Compound; Symmetry; Theory; Enthalpy of formation [eV atom⁻¹]
YAlN2; C2/m; PET-OMAD-S (machine-learned potential); -1.43